Formula	Symmetry	Method	Hole effective mass m<sub>h</sub>* harmonically averaged over directions [m₀]
Li<sub>3</sub>Hg<sub>2</sub>In<sub>3</sub>S<sub>8</sub>	P-4, #81	vdW-DF2	0.533